At the PBEsol level, Ge4TiSnO8 [P2/m] shows an E_form of -1.70 eV/atom. According to PBE, InGa5N6 [Cm] has an E_form of -0.46 eV/atom. According to r2SCAN, CaBAs [C2/m] has an E_form of 0.15 eV/atom. At the LDA level, Ga2Au2Se3Te [P3m1] (remark: doubtful: it includes the strain energy of another functional's geometry) shows an E_form of -0.03 eV/atom. At the r2SCAN level, NbHf2Mg [Pmm2] shows an E_form of 0.18 eV/atom. At the PBE+U level, K4SbNiO5 [Cm] shows an E_form of -1.53 eV/atom. According to PBE, lacunar spinel AlMo4S8 [F-43m] (remark: doubtful: it includes the strain energy of another functional's geometry) has an E_form of -0.89 eV/atom. According to MACE-MPA-0 (machine-learned potential), SrGeCO [P3m1] has an E_form of -0.13 eV/atom.